First-principles data

In₂CdGeSb₂As₂ (Fmm2, orthorhombic) by SG4 → transverse acoustic velocity v_T in polycrystalline form 1.962 km s⁻¹, θ_D^el 211.5 K
TiTaCN (P-6m2, hexagonal) by GGA-PBEsol → transverse acoustic velocity v_T in polycrystalline form 3.446 km s⁻¹, θ_D^el 524.0 K
SnSi₅C₂ (Amm2, orthorhombic) by GFN1-xTB (tight binding) (remark: doubtful: it relaxed to a cell whose proportions differ from the given one's by over 8%) → transverse acoustic velocity v_T in polycrystalline form 4.117 km s⁻¹, θ_D^el 544.0 K
NiCaC₂ (Amm2, orthorhombic) by GGA-PBEsol → transverse acoustic velocity v_T in polycrystalline form 4.355 km s⁻¹, θ_D^el 623.7 K
Pb₃SnSTeSe₂ (Pmm2, orthorhombic) by GGA-PBEsol → transverse acoustic velocity v_T in polycrystalline form 1.728 km s⁻¹, θ_D^el 187.2 K
Mg₂Ge₂P₃N (C2, monoclinic) by PET-OMAD-S (machine-learned potential) → transverse acoustic velocity v_T in polycrystalline form 3.256 km s⁻¹, θ_D^el 407.8 K
In₃AlO₄ (Amm2, orthorhombic) by HISS → transverse acoustic velocity v_T in polycrystalline form 2.551 km s⁻¹, θ_D^el 336.3 K
SnAlInLa (Pmmm, orthorhombic) by GGA-PBEsol → transverse acoustic velocity v_T in polycrystalline form 2.216 km s⁻¹, θ_D^el 252.6 K
Hg4RhNi (I4/mmm) by GGA-PBEsol → transverse acoustic velocity v_T in polycrystalline form 1.821 km s⁻¹, θ_D^el 223.4 K
Ca3MgSe4 (Pm-3m) by PET-OMAD-S (machine-learned potential) → transverse acoustic velocity v_T in polycrystalline form 2.942 km s⁻¹, θ_D^el 336.0 K
Cs₂GeP₂ (Ibam, orthorhombic) by GGA-PBEsol → transverse acoustic velocity v_T in polycrystalline form 1.448 km s⁻¹, θ_D^el 150.1 K
AlNi₂Fe₂ (R-3m, rhombohedral) by GGA-PBEsol → transverse acoustic velocity v_T in polycrystalline form 2.808 km s⁻¹, θ_D^el 419.9 K